{"formula": "AgZr4InC2", "sg": "P-6m2", "xc": "GGA-PBEsol", "electron-phonon resistivity at 300 K [μΩ-cm]": 51}